First-principles data

crystal  case  theory  remark  indium-115 quadrupolar coupling C_Q [MHz]  electric field gradient asymmetry parameter
amorphous InGaZnO4  In atom (with a share of the trapped electrons; neighbours O at 2.32, 2.37 and 2.51 Å; nearest metal Zn at 3.05 Å; 3.56 Å from the defect) at interstitial H (charge -1; as a hydroxyl; nearest metals Ga at 2.4 Å, In at 2.6 Å, Ga at 2.7 Å, Zn at 2.8 Å and In at 3.3 Å)  LAK on r2SCAN geometries  such values missed their lab check, which had only other elements; a learned potential made the glass; it may ionize in a larger cell; metals trap two of the electrons, and in HSE06 such forms are almost never as stable as charge +1  227  0.86